- Nb migration in bulk fcc Rh: RPBE (remark: the same calculation in r2SCAN missed its lab check) relative stability of substitutional Nb (energy above the lowest-energy Nb state there) 0.00 eV, ΔE(Nb_Rh–V_Rh) vs. the lowest-energy Nb configuration there 1.59 eV